Calculated properties

trigonal Ni3AuInBi in P3m1; DFT-PBE (remark: doubtful: it includes the strain energy of another functional's geometry); heat of formation 0.08 eV per atom